When BaPd2Sb2 (P21/m) is calculated with r2SCAN+rVV10, the barium 5p occupation number per atom is 6.0, the centre of gravity of the occupied Ba 5p states with respect to the Fermi energy is -13.41 eV, the palladium 4d occupation number per atom is 9.4, the centre of gravity of the occupied Pd 4d states with respect to the Fermi energy is -3.18 eV, the antimony 5s occupation number per atom is 1.7 and the centre of gravity of the occupied Sb 5s states with respect to the Fermi energy is -9.48 eV. When IrAsTe4 (P2/m) is calculated with r2SCAN+rVV10, the iridium 5d occupation number per atom is 8.0, the centre of gravity of the occupied Ir 5d states with respect to the Fermi energy is -3.18 eV, the arsenic 4s occupation number per atom is 1.8, the centre of gravity of the occupied As 4s states with respect to the Fermi energy is -11.18 eV, the arsenic 4p occupation number per atom is 3.2 and the centre of gravity of the occupied As 4p states with respect to the Fermi energy is -4.34 eV. We ran r2SCAN meta-GGA on Hf2PtZn (Amm2) and found that its hafnium 5d occupation number per atom is 3.2, its centre of gravity of the occupied Hf 5d states with respect to the Fermi energy is -2.39 eV, its platinum 5d occupation number per atom is 8.8, its centre of gravity of the occupied Pt 5d states with respect to the Fermi energy is -4.31 eV, its zinc 3d occupation number per atom is 9.9 and its centre of gravity of the occupied Zn 3d states with respect to the Fermi energy is -7.50 eV. When NbCoNiPt (Pmmm) is calculated with r2SCAN meta-GGA, the niobium 4d occupation number per atom is 4.3, the centre of gravity of the occupied Nb 4d states with respect to the Fermi energy is -3.74 eV, the cobalt 3d occupation number per atom is 7.9, the centre of gravity of the occupied Co 3d states with respect to the Fermi energy is -2.31 eV, the nickel 3d occupation number per atom is 8.8 and the centre of gravity of the occupied Ni 3d states with respect to the Fermi energy is -2.43 eV. When C15H14O5S (P-1) is calculated with r2SCAN+rVV10, the carbon 2p occupation number per atom is 2.8, the C 2p-band center vs. VBM (occupied states) is -4.83 eV, the hydrogen 1s occupation number per atom is 0.7, the H 1s-band center vs. VBM (occupied states) is -5.44 eV, the oxygen 2p occupation number per atom is 4.5 and the O 2p-band center vs. VBM (occupied states) is -4.27 eV. We ran r2SCAN+rVV10 on CoS (C2/m) and found that its cobalt 3d occupation number per atom is 7.7, its centre of gravity of the occupied Co 3d states with respect to the Fermi energy is -2.53 eV, its sulfur 3p occupation number per atom is 4.6 and its centre of gravity of the occupied S 3p states with respect to the Fermi energy is -4.91 eV. We ran r2SCAN meta-GGA on MgNiZn (Imma) and found that its nickel 3d occupation number per atom is 9.1, its centre of gravity of the occupied Ni 3d states with respect to the Fermi energy is -1.67 eV, its zinc 3d occupation number per atom is 10 and its centre of gravity of the occupied Zn 3d states with respect to the Fermi energy is -7.53 eV. We ran r2SCAN meta-GGA on Li5YS4 (Immm) and found that its yttrium 4d occupation number per atom is 1.9, its sulfur 3p occupation number per atom is 5.2 and its S 3p-band center vs. VBM (occupied states) is -1.82 eV.